r²SCAN molecular dynamics predicts that the recoil ejection of Mo from the surface of F-substituted monolayer MoS₂ (1.4 F per nm² on S sites) (outward kick perpendicular to the surface on the Mo atom (5 Mo-S plus 1 Mo-F surface bonds, 1.58 Å below the top atom), 1.40 nm² supercell at 0 K, one trajectory after 17.59 eV recoil) has a sphere-integrated magnetic moment on the Mo after 9.12 fs of 0.00 μB, a sphere-integrated magnetic moment on the Mo after 20.53 fs of 1.62 μB, a sphere-integrated magnetic moment on the Mo after 34.86 fs of 2.78 μB, a sphere-integrated magnetic moment on the Mo after 47.66 fs of 3.34 μB, a sphere-integrated magnetic moment on the Mo after 63.47 fs of 3.57 μB and a sphere-integrated magnetic moment on the Mo after 77.3 fs of 3.55 μB.